Calculations on RhSiTe in P21/c (gap: own, wavelength: 2000, thickness: 500) with r2SCAN with independent particles and HSEsol's gap, at 2000 nm yield a refractive index at 2000 nm, if that lies below the direct gap of 4.31 and a birefringence at 2000 nm, if that lies below the direct gap of 0.522. Calculations on CsHgScSe3 in P3m1 (gap: HSE06, wavelength: 2000, thickness: 500) with r2SCAN with independent particles and HSE06's gap, at 2000 nm yield a refractive index at 2000 nm, if that lies below the direct gap of 2.60 and a birefringence at 2000 nm, if that lies below the direct gap of 0.001.